## orthorhombic ordered W0.5Mo0.5Rh in Pmmm
PBEsol results
lowest optical phonon at the zone centre (negative if imaginary): 112.1 cm⁻¹
electron-phonon coupling constant λ: 0.341
electrons' mean free path at 300 K: 12.72 nm